{"compound": "amorphous InGaZnO4 with a low mass density of 4.75 g cm⁻³", "system": "O atom (neighbours Zn at 2.10 Å (which has 4 O), In at 2.15 Å (5 O), In at 2.16 Å (3 O), In at 2.36 Å (6 O); 2.87 Å from the defect) at an O vacancy (charge +1; the missing O was bonded to 2 In and 1 Zn; nearest metals In at 2.0 Å, In at 2.5 Å, Zn at 2.7 Å, Ga at 3.3 Å and In at 3.6 Å)", "method": "HSE06 on r²SCAN geometries", "remark": "not checked against measurements; a learned potential made the glass; this form is never the stable one in HSE06", "¹⁷O a_iso [MHz]": -53.9, "smallest-magnitude principal value of the ¹⁷O hyperfine tensor [MHz]": -39.7, "intermediate-magnitude principal component of the oxygen-17 hyperfine interaction [MHz]": -40.2, "largest-magnitude principal value of the ¹⁷O hyperfine tensor [MHz]": -81.8}